DFT results

crystal  case  method  remark  quadrupole coupling C_Q of ⁷¹Ga [MHz]  field-gradient asymmetry η
am-Ga2O3  Ga atom (bonded to 4 O; to 5 O without the defect; 2.27 Å from the defect) at an O vacancy holding two H (charge +2; as one H on metal and a hydroxyl; the missing O was bonded to 3 Ga; nearest metals Ga at 1.9 Å, Ga at 2.3 Å, Ga at 2.5 Å, Ga at 2.7 Å and Ga at 2.9 Å)  r2SCAN  such values missed their lab check; a learned potential made the glass  23.8  0.28